First-principles data

Calculations on interstitial nitrogen in V$_{2}$AlC (vanadium aluminum carbide) (P6$_{3}$/mmc) (most stable site, N next to 3 Al and 2 V, N taken from N2 gas) with RPBE on rescaled r2SCAN geometries (remark: not checked against measurements) yield a solution energy E$_{sol}$ excluding zero-point energy of -0.24 eV and a dissolution energy with r2SCAN zero-point correction of -0.20 eV.
Calculations on vanadium replacing aluminum in Ti$_{2}$AlC (titanium aluminum carbide) (P6$_{3}$/mmc) with RPBE on r2SCAN geometries (remark: not checked against measurements) yield a solution energy of V relative to bulk V and bulk Al of 1.90 eV.
Calculations on Ir_i in amorphous LaAlO$_{3}$ (charge +1, Fermi level at mid-gap, mean over cells' lowest sites) with DFT-r2SCAN (remark: not checked against measurements; a learned potential made the glass) yield an E$_{sol}$ vs. bulk Ir of 2.85 eV and a solution energy relative to an isolated Ir atom of -4.26 eV.
With RPBE on rescaled r2SCAN geometries, we obtain for C bound to a monovacancy in Os (P6$_{3}$/mmc) (C next to 5 Os, including the vacancy's formation, C taken from diamond) (remark: not checked against measurements) a solution energy E$_{sol}$ excluding zero-point energy of 4.35 eV.
With RPBE on r2SCAN geometries, we obtain for hafnium replacing silicon in TaSi$_{2}$ (tantalum silicide) (P6$_{2}$22) (remark: not checked against measurements) a solution energy of Hf relative to bulk Hf and bulk Si of 1.74 eV.
With DD-PBE0 on r2SCAN geometries, we obtain for an extra Ge atom in amorphous TiO2 (charge +2, Fermi level at mid-gap, mean over cells' lowest sites) (remark: not checked against measurements; a learned potential made the glass) a solution energy relative to an isolated Ge atom of -5.27 eV.
Calculations on silver replacing silicon in Mo$_{3}$Si (molybdenum silicide) (Pm$\bar{3}$n) with DFT-r2SCAN (remark: not checked against measurements) yield a solution energy of Ag relative to bulk Ag and bulk Si of 2.81 eV.
Calculations on indium replacing carbon in HfC (hafnium carbide) (Fm$\bar{3}$m) (rich limits set by the pure elements or spontaneous vacancies, ignoring other compounds) with optB86b-vdW on r2SCAN geometries (remark: not checked against measurements) yield a dissolution energy of In from bulk In (Hf-rich) of 5.12 eV and a dissolution energy of In from bulk In (C-rich) of 6.53 eV.
Calculations on one NH3 molecule in amorphous SiO_x network with stoichiometry x = 1.5 (represented by Si$_{44}$O$_{66}$) (at one cell's lowest site, centred 2.34 Å from the nearest atom of the undisturbed glass, closest contact N to Si 2.04 Å) with rev-vdW-DF2 on r2SCAN+rVV10 geometries (remark: not checked against measurements; the glass is a bond-switching model) yield an E(host + dissolved gas) − E(host) − E(free gas) of -0.61 eV.
With PBEsol on r2SCAN geometries, we obtain for antimony replacing nitrogen in NbN (niobium nitride) (P$\bar{6}$m2) (rich limits set by the pure elements or spontaneous vacancies, ignoring other compounds) (remark: not checked against measurements) a dissolution energy of Sb from bulk Sb (Nb-rich) of 7.43 eV and a dissolution energy of Sb from bulk Sb (N-rich) of 10.09 eV.
Calculations on a single Rh interstitial in H-free a-SiOC containing 9% C (charge +2, Fermi level at mid-gap, mean over cells' lowest sites) with r2SCAN+rVV10 on r2SCAN geometries (remark: not checked against measurements; the glass is a bond-switching model) yield an E$_{sol}$ vs. bulk Rh of 5.63 eV and a solution energy relative to an isolated Rh atom of -0.16 eV.
With optB86b-vdW on r2SCAN geometries, we obtain for interstitial indium in CoSi$_{2}$ (cobalt silicide) (Fm$\bar{3}$m) (remark: not checked against measurements; it pushes an atom of Si off its site) an E$_{sol}$(In) vs. bulk In of 3.29 eV.
Calculations on tantalum replacing titanium in TiB$_{2}$ (titanium boride) (P6/mmm) with RPBE on r2SCAN geometries (remark: not checked against measurements; may not be converged with the cell's size) yield a solution energy of Ta relative to bulk Ta and bulk Ti of 0.71 eV.
With DFT-r2SCAN, we obtain for W_i in amorphous LaAlO$_{3}$ (charge +5, Fermi level at mid-gap, mean over cells' lowest sites) (remark: not checked against measurements; a learned potential made the glass) an E$_{sol}$ vs. bulk W of 1.82 eV and a solution energy relative to an isolated W atom of -6.10 eV.
Calculations on beryllium replacing nitrogen in MoN (molybdenum nitride) (Pnma) (rich limits set by the pure elements or spontaneous vacancies, ignoring other compounds) with optB86b-vdW on r2SCAN geometries (remark: not checked against measurements; the perfect host can distort, which makes this less sure) yield a dissolution energy of Be from bulk Be (Mo-rich) of 1.76 eV and a dissolution energy of Be from bulk Be (N-rich) of 2.83 eV.
Calculations on tantalum replacing vanadium in V$_{2}$N (vanadium nitride) (P$\bar{3}$1m) with PBEsol on r2SCAN geometries (remark: not checked against measurements) yield a solution energy of Ta relative to bulk Ta and bulk V of 0.48 eV.